First-principles data

| crystal | symmetry | method | avg. NN distance (B) [Å] |
|---|---|---|---|
| LaCoB2 | Cc, #9 | DFT (r2SCAN) | 1.658 |